{"compound": "tetragonal Zr4O4Te3S", "space_group": "I4mm, #107", "method": "rev-vdW-DF2", "remark": "doubtful: the cell and its end members may not have kept one structure", "ZrOTe–ZrOS mixing energy (P4/nmm endmembers as reference) [meV atom⁻¹]": 36.55}